Simulation summary

With r2SCAN, we obtain for Ba4PI5 (space group C2/m, no. 12) a mean electronic relative permittivity of 3.785 and a long-wavelength refractive index (mean over directions) of 1.945.

With PBEsol, we obtain for AgAlSiTe3Se (space group P1, no. 1) a mean electronic relative permittivity of 9.939 and a long-wavelength refractive index (mean over directions) of 3.153.

With r2SCAN+D3(BJ), we obtain for Ca3Al2GaSi2NbO14 (space group C2, no. 5) a mean electronic relative permittivity of 3.222 and a long-wavelength refractive index (mean over directions) of 1.795.

With AM05, we obtain for NaInO2 (space group P6_3/mmc, no. 194) (with the lattice vectors of NaYO2) a mean electronic relative permittivity of 4.123, a long-wavelength refractive index (mean over directions) of 2.030 and a birefringence (extraordinary less ordinary index) of -0.287.